Within r²SCAN+rVV10, the ligand transfer F* + SiCl2(CH3)2 → Cl* + SiFCl(CH3)2, which hands Cl to a top Ti atom (originally bonded to 4 O and 2 F) on fluorinated anatase TiO2(101), with 10.3 F per nm² (1.16 nm² cell) is found to have a length of the new Cl-Ti bond in the product of 2.19 Å.